First-principles data

We ran HSE06 on Al(Au) in nickel gold telluride NiAuTe4 (P2/m) (site fraction 1/4) (remark: doubtful: it includes the strain energy of another functional's geometry) and found that its substitutional energy is -0.63 eV. When Ca(La) in lanthanum nickel aluminum germanide La2NiAl4Ge2 (I4/mmm) (site fraction 1/8) is calculated with optPBE-vdW (remark: doubtful: it includes the strain energy of another functional's geometry), the substitutional energy is 0.38 eV. We ran MACE-MPA-0 (machine-learned potential) on As(Bi) in BiBO3 (P2_1/c) (site fraction 1/8) and found that its substitutional energy is 0.98 eV. When Na(V) in α-VSr2O4 (site fraction 1/5) is calculated with r²SCAN, the substitutional energy is 3.55 eV. We ran PBEsol on Sn substituting for In (next to 2 Sb and 4 Se) in In2SbSe (P4/mmm) (1 in 16) (remark: doubtful) and found that its substitutional energy is 0.00 eV. We ran SevenNet-l3i5 (machine-learned potential) on Br substituting for S in Cu2ZnSnSSe3 (P1) (1 in 4) and found that its substitutional energy is 0.26 eV. When Ta(Sb) (5-fold site) in Sb2AsS2 (C2/m) (site fraction 1/12) is calculated with HSE06+D3(BJ), the substitutional energy is -0.14 eV. We ran HSE06 on Ga substituting for Si in NiSiP2 (P3m1) (1 in 9) (remark: doubtful: this method may have relaxed the cell to another structure than the given one) and found that its substitutional energy is 0.03 eV. When Co(Ni) in B20 NiSi (P2_13) (site fraction 1/16) is calculated with r²SCAN, the substitutional energy is -0.38 eV. We ran r²SCAN on Mg(In) in rock salt InP (site fraction 1/16) (remark: doubtful) and found that its substitutional energy is -0.49 eV. When Hf(La) in La-Al compound LaAl4 (Immm) (site fraction 1/5) is calculated with PBEsol, the substitutional energy is 2.43 eV. We ran r²SCAN on Hg(Al) (14-fold site) in Sc-Ti-Cu-Al compound ScTiCu4Al2 (P4/mmm) (site fraction 1/8) and found that its substitutional energy is 0.87 eV.